Relaxed structures from a DFT study of NH2 adsorbed on Ru(0001) precovered with 13.8 O per nm²

They can include metastable forms and reference structures, such as a clean host or a free molecule. Learned potentials proposed many of the starting structures, and made any amorphous part.

A slab (H2NO14Ru64), relaxed in rev-vdW-DF2 with the first 32 atoms held:
81
Lattice="10.8425 0 0 -5.4212 9.3898 0 0 0 22.5" pbc="T T F"
Ru 0 1.565 6
Ru 2.711 1.565 6
Ru 5.421 1.565 6
Ru 8.132 1.565 6
Ru -1.355 3.912 6
Ru 1.355 3.912 6
Ru 4.066 3.912 6
Ru 6.777 3.912 6
Ru -2.711 6.26 6
Ru 0 6.26 6
Ru 2.711 6.26 6
Ru 5.421 6.26 6
Ru -4.066 8.607 6
Ru -1.355 8.607 6
Ru 1.355 8.607 6
Ru 4.066 8.607 6
Ru 1.355 0.783 8.138
Ru 4.066 0.783 8.138
Ru 6.777 0.783 8.138
Ru 9.487 0.783 8.138
Ru 0 3.13 8.138
Ru 2.711 3.13 8.138
Ru 5.421 3.13 8.138
Ru 8.132 3.13 8.138
Ru -1.355 5.477 8.138
Ru 1.355 5.477 8.138
Ru 4.066 5.477 8.138
Ru 6.777 5.477 8.138
Ru -2.711 7.825 8.138
Ru 0 7.825 8.138
Ru 2.711 7.825 8.138
Ru 5.421 7.825 8.138
Ru 5.426 1.569 10.249
Ru -2.714 6.243 10.248
Ru 5.434 6.238 10.245
Ru 1.354 8.621 10.248
Ru 4.046 8.639 10.235
Ru 0.002 1.576 10.255
Ru 2.683 1.575 10.253
Ru 8.131 1.567 10.265
Ru -1.35 3.916 10.271
Ru 1.35 3.914 10.261
Ru 4.069 3.924 10.267
Ru 6.772 3.923 10.263
Ru -0.007 6.265 10.25
Ru 2.704 6.267 10.273
Ru -4.051 8.641 10.297
Ru -1.368 8.606 10.297
Ru 5.398 7.833 12.325
Ru 4.073 0.762 12.384
Ru -0.024 7.855 12.413
Ru 6.754 0.767 12.464
Ru 9.521 0.773 12.474
Ru 0.027 3.108 12.497
Ru 5.429 3.134 12.488
Ru 8.132 3.137 12.476
Ru 2.728 3.18 12.473
Ru -1.345 5.514 12.455
Ru 1.341 5.491 12.484
Ru 4.086 5.497 12.48
Ru 6.784 5.502 12.469
Ru 2.707 7.843 12.488
Ru -2.7 7.883 12.487
Ru 1.387 0.675 12.604
O 5.384 1.51 13.67
O 8.132 1.548 13.66
O 0.009 1.554 13.726
O 2.791 1.6 13.654
O -1.344 3.933 13.662
O 1.358 3.921 13.7
O 4.086 3.935 13.695
O 6.789 3.931 13.691
O -2.683 6.307 13.663
O -0.033 6.338 13.677
O 2.711 6.272 13.677
O 5.465 6.354 13.659
O 1.288 8.607 13.687
O 4.14 8.598 13.673
N -3.521 8.778 14.143
H -4.221 8.233 14.659
H -2.897 9.268 14.797

A slab (H2NO14Ru64), relaxed in rev-vdW-DF2 with the first 32 atoms held:
81
Lattice="10.8425 0 0 -5.4212 9.3898 0 0 0 22.5" pbc="T T F"
Ru 0 1.565 6
Ru 2.711 1.565 6
Ru 5.421 1.565 6
Ru 8.132 1.565 6
Ru -1.355 3.912 6
Ru 1.355 3.912 6
Ru 4.066 3.912 6
Ru 6.777 3.912 6
Ru -2.711 6.26 6
Ru 0 6.26 6
Ru 2.711 6.26 6
Ru 5.421 6.26 6
Ru -4.066 8.607 6
Ru -1.355 8.607 6
Ru 1.355 8.607 6
Ru 4.066 8.607 6
Ru 1.355 0.783 8.138
Ru 4.066 0.783 8.138
Ru 6.777 0.783 8.138
Ru 9.487 0.783 8.138
Ru 0 3.13 8.138
Ru 2.711 3.13 8.138
Ru 5.421 3.13 8.138
Ru 8.132 3.13 8.138
Ru -1.355 5.477 8.138
Ru 1.355 5.477 8.138
Ru 4.066 5.477 8.138
Ru 6.777 5.477 8.138
Ru -2.711 7.825 8.138
Ru 0 7.825 8.138
Ru 2.711 7.825 8.138
Ru 5.421 7.825 8.138
Ru 1.326 3.907 10.221
Ru 4.084 3.908 10.219
Ru 5.421 6.263 10.247
Ru 1.338 8.606 10.246
Ru 4.074 8.609 10.246
Ru 2.704 1.534 10.316
Ru -0.012 1.562 10.254
Ru 5.426 1.564 10.257
Ru 8.13 1.559 10.278
Ru -1.356 3.909 10.268
Ru 6.765 3.91 10.268
Ru -2.717 6.26 10.26
Ru -0.008 6.262 10.251
Ru 2.703 6.261 10.295
Ru -4.079 8.619 10.276
Ru -1.356 8.615 10.272
Ru 2.705 3.186 12.302
Ru 1.389 5.488 12.403
Ru 4.031 5.484 12.399
Ru 2.708 7.783 12.407
Ru 6.754 0.762 12.494
Ru 9.511 0.762 12.497
Ru 0.024 3.114 12.481
Ru 5.391 3.112 12.48
Ru 8.129 3.125 12.478
Ru -1.347 5.474 12.486
Ru 6.763 5.474 12.488
Ru -2.714 7.804 12.462
Ru 0.042 7.785 12.456
Ru 5.368 7.779 12.458
Ru 1.414 0.833 12.611
Ru 4.008 0.826 12.61
O 1.433 3.925 13.648
O 3.984 3.922 13.645
O 8.131 1.547 13.67
O -0.018 1.574 13.741
O 5.438 1.571 13.738
O -1.341 3.904 13.676
O 6.756 3.903 13.675
O 0.084 6.233 13.679
O 5.332 6.229 13.683
O -2.712 6.255 13.693
O -4.112 8.545 13.669
O -1.318 8.543 13.671
O 1.394 8.537 13.677
O 4.02 8.535 13.681
N 2.712 1.221 14.154
H 2.716 2.122 14.644
H 2.709 0.445 14.833

A slab (H2NO14Ru64), relaxed in rev-vdW-DF2 with the first 32 atoms held:
81
Lattice="10.8425 0 0 -5.4212 9.3898 0 0 0 22.5" pbc="T T F"
Ru 0 1.565 6
Ru 2.711 1.565 6
Ru 5.421 1.565 6
Ru 8.132 1.565 6
Ru -1.355 3.912 6
Ru 1.355 3.912 6
Ru 4.066 3.912 6
Ru 6.777 3.912 6
Ru -2.711 6.26 6
Ru 0 6.26 6
Ru 2.711 6.26 6
Ru 5.421 6.26 6
Ru -4.066 8.607 6
Ru -1.355 8.607 6
Ru 1.355 8.607 6
Ru 4.066 8.607 6
Ru 1.355 0.783 8.138
Ru 4.066 0.783 8.138
Ru 6.777 0.783 8.138
Ru 9.487 0.783 8.138
Ru 0 3.13 8.138
Ru 2.711 3.13 8.138
Ru 5.421 3.13 8.138
Ru 8.132 3.13 8.138
Ru -1.355 5.477 8.138
Ru 1.355 5.477 8.138
Ru 4.066 5.477 8.138
Ru 6.777 5.477 8.138
Ru -2.711 7.825 8.138
Ru 0 7.825 8.138
Ru 2.711 7.825 8.138
Ru 5.421 7.825 8.138
Ru 5.431 6.238 10.216
Ru 4.042 8.638 10.243
Ru -0.004 1.575 10.256
Ru 2.694 1.569 10.275
Ru 5.421 1.572 10.26
Ru 8.133 1.568 10.268
Ru -1.36 3.909 10.254
Ru 1.353 3.911 10.267
Ru 4.063 3.917 10.27
Ru 6.774 3.917 10.253
Ru -2.713 6.274 10.294
Ru 0 6.27 10.251
Ru 2.705 6.263 10.265
Ru -4.044 8.629 10.285
Ru -1.357 8.614 10.256
Ru 1.358 8.612 10.265
Ru 5.42 7.787 12.292
Ru -1.391 5.508 12.403
Ru 6.802 5.541 12.406
Ru -0.002 7.801 12.445
Ru 4.08 0.8 12.457
Ru 6.777 0.789 12.48
Ru 9.512 0.783 12.475
Ru 0.009 3.115 12.502
Ru 2.713 3.148 12.485
Ru 5.43 3.143 12.486
Ru 8.131 3.175 12.458
Ru 1.342 5.474 12.486
Ru 4.08 5.489 12.492
Ru -2.79 7.793 12.51
Ru 2.708 7.825 12.473
Ru 1.345 0.679 12.624
O -1.358 8.563 13.628
O 4.148 8.575 13.633
O -0.025 1.564 13.741
O 2.74 1.584 13.691
O 5.434 1.569 13.697
O 8.143 1.588 13.662
O 1.355 3.915 13.699
O 4.079 3.925 13.694
O -1.381 3.986 13.664
O 6.808 4.014 13.662
O -0.076 6.259 13.672
O 2.709 6.271 13.69
O 5.504 6.334 13.666
O 1.345 8.602 13.676
N -3.76 8.661 14.14
H -4.561 8.257 14.637
H -3.082 9.037 14.818

A slab (O14Ru64), relaxed in rev-vdW-DF2 with the first 32 atoms held:
78
Lattice="10.8425 0 0 -5.4212 9.3898 0 0 0 22.5" pbc="T T F"
Ru 0 1.565 6
Ru 2.711 1.565 6
Ru 5.421 1.565 6
Ru 8.132 1.565 6
Ru -1.355 3.912 6
Ru 1.355 3.912 6
Ru 4.066 3.912 6
Ru 6.777 3.912 6
Ru -2.711 6.26 6
Ru 0 6.26 6
Ru 2.711 6.26 6
Ru 5.421 6.26 6
Ru -4.066 8.607 6
Ru -1.355 8.607 6
Ru 1.355 8.607 6
Ru 4.066 8.607 6
Ru 1.355 0.783 8.138
Ru 4.066 0.783 8.138
Ru 6.777 0.783 8.138
Ru 9.487 0.783 8.138
Ru 0 3.13 8.138
Ru 2.711 3.13 8.138
Ru 5.421 3.13 8.138
Ru 8.132 3.13 8.138
Ru -1.355 5.477 8.138
Ru 1.355 5.477 8.138
Ru 4.066 5.477 8.138
Ru 6.777 5.477 8.138
Ru -2.711 7.825 8.138
Ru 0 7.825 8.138
Ru 2.711 7.825 8.138
Ru 5.421 7.825 8.138
Ru 2.707 1.56 10.244
Ru 1.355 8.618 10.246
Ru 4.054 8.622 10.249
Ru -0.01 1.569 10.259
Ru 5.42 1.573 10.258
Ru 8.128 1.568 10.275
Ru -1.365 3.92 10.271
Ru 1.351 3.914 10.274
Ru 4.062 3.913 10.274
Ru 6.772 3.92 10.273
Ru -2.716 6.257 10.255
Ru -0.007 6.251 10.255
Ru 2.706 6.26 10.28
Ru 5.419 6.251 10.256
Ru -4.078 8.622 10.27
Ru -1.359 8.62 10.267
Ru -2.713 7.881 12.343
Ru 1.386 0.718 12.416
Ru 4.024 0.714 12.417
Ru -0.022 7.861 12.399
Ru 5.438 7.86 12.398
Ru 6.745 0.771 12.465
Ru 9.508 0.773 12.466
Ru -0.003 3.137 12.492
Ru 2.709 3.106 12.508
Ru 5.419 3.139 12.493
Ru 8.127 3.147 12.487
Ru -1.364 5.523 12.476
Ru 1.35 5.478 12.492
Ru 4.067 5.477 12.491
Ru 6.781 5.523 12.477
Ru 2.708 7.835 12.492
O 2.706 1.425 13.696
O 0.056 1.506 13.66
O 5.355 1.506 13.658
O 8.126 1.554 13.665
O -1.366 3.94 13.694
O 1.347 3.903 13.707
O 4.068 3.904 13.709
O 6.782 3.942 13.697
O -0.033 6.344 13.665
O 2.709 6.267 13.688
O 5.45 6.344 13.665
O -2.712 6.442 13.665
O 1.285 8.612 13.683
O 4.131 8.613 13.682
